Calculated properties

formula & case & theory & remark & vertical level above valence band of InAs (charge +1 to 0) [eV] & relaxation energy after the vertical transition (charge +1 to 0) [eV] & vertical level above valence band of InAs (charge 0 to +1) [eV] & relaxation energy after the vertical transition (charge 0 to +1) [eV] & mass-weighted displacement ΔQ between the charge states (+1/0) [amu^½ Å] \\
\hline
As vacancy near the HfO2/In-terminated InAs(001) interface & InAs side of interface 1 (upper cation-terminated (001) face, against HfO2), 1.9 Å deep, coordinated by 4 In & HSE06 hybrid DFT & one site in one model; one charge is only metastable; not converged with the cell's size; this method missed its lab check; includes rebonding & 1.14 & 0.34 & 0.21 & 0.59 & 13.4 \\